Computed values

- AgLi₁₂O₂₉Si₆Ti₅ [#99]: r²SCAN net magnetic moment 0.0 μB per atom
- yttrium silicide Y₂Si₅ [#12]: r²SCAN density 3.60 g/cm³, energy above competing phases 188 meV/atom, cohesive energy 4.88 eV/atom, states at Fermi level 0.33 per eV per atom
- rhodium zinc arsenide RhZn₃As₃ [#1]: r2SCAN+rVV10 formation energy -0.3 eV per atom
- CoGaNbO6 [Pc]: r2SCAN+U density 5.94 g/cm³, energy above competing phases 73 meV/atom, states at Fermi level 0.10 per eV per atom